Simulation summary

Calculations on SrNiSeO6 in P312 (on the lattice of SrNiTeO6) with hybrid DFT (HSE06) yield a theoretical electronic band gap of 2.82 eV.

With TM, we obtain for BaLa2Ir in R-3m (-0.5% biaxial strain in the (0001) plane) (remark: doubtful) a mean carrier speed at the Fermi energy of 2.884 10⁵ m/s.

With DFT (LDA), we obtain for Co4Pt5Cu in P4/mmm (+3% biaxial strain in the (001) plane) an average volume per atom of 13.0 Å³ per atom.

Calculations on KAu₂P in No. 122 (-1.5% (001) biaxial strain) with DFT (PBEsol) yield a CBM effective mass of 0.09 m0.

Calculations on gamma′-Co₄N with MACE-MPA-0 (machine-learned potential) yield a formation enthalpy of 0.06 eV per atom.

Calculations on Ca₂LaPt₂PdCd₃ in No. 38 with optPBE-vdW yield a density of states N(E) averaged over approximately E_F ± 0.2 eV of 0.500 states/eV per atom.

With DFT (PBEsol), we obtain for In₂Ge in No. 225 (remark: doubtful) a density of states N(E) averaged over approximately E_F ± 0.2 eV of 0.233 states/eV per atom and a mean carrier speed at the Fermi energy of 9.095 10⁵ m/s.

With BLYP, we obtain for Hf₄CrN₄ in No. 87 a net magnetic moment μ of 0.04 μ_B/atom.

Calculations on Zr4Se3S in C2 with GFN1-xTB (tight binding) (remark: doubtful: the gap is so narrow that the bands may be crossed or inverted) yield a theoretical minimum direct band gap of 0.062 eV.

Experiment gives unstrained CePt (CrB type, Cmcm) a band gap of 0 eV (a metal, no gap). Calculations on CePt in No. 63 (+3.6% axial strain along [100] at fixed cross-section) with DFT (PBEsol) yield a theoretical electronic band gap of 0.00 eV.

Calculations on V₃PtN in No. 221 with DFT (PBEsol) yield a cell parameter a of 3.888 Å, a theoretical density of 10.23 g/cc and a mean NN distance of 2.105 Å.

Calculations on BaGe₃Te₄ in No. 6 with DFT (PBEsol) yield an average volume per atom of 29.9 Å³ per atom.